First-principles data

Task: estimate the DFT-r2SCAN result for V2MoRu3 (space group P4/mmm).
Answer: net magnetization 0.10 μB/atom

Q: What does DFT-r2SCAN give for Co<sub>2</sub>NiGa<sub>2</sub> (space group #63)?
A: The net magnetization is 0.53 μB/atom.

Task: estimate the r2SCAN+rVV10 result for Ag<sub>2</sub>PbPuCl<sub>8</sub> (space group #2).
Answer: net magnetization 0.33 μB/atom

Task: estimate the DFT-r2SCAN result for Zr2V3Ni (space group P63/mmc).
Answer: net magnetization 0.00 μB/atom

Task: estimate the r2SCAN+U result for SrNi<sub>2</sub>Fe(PO<sub>4</sub>)<sub>3</sub> (space group #74).
Answer: net magnetization 0.00 μB/atom

Task: estimate the DFT-r2SCAN result for Mn4GeC2As (space group P-6m2).
Answer: net magnetization 0.00 μB/atom

Q: What does r2SCAN+rVV10 give for C<sub>15</sub>H<sub>13</sub>NiS<sub>4</sub> (space group #2)?
A: The net magnetization is 0.00 μB/atom.

Task: estimate the r2SCAN+U result for BaMn<sub>2</sub>Ti<sub>2</sub>O<sub>7</sub> (space group #44).
Answer: net magnetization 0.00 μB/atom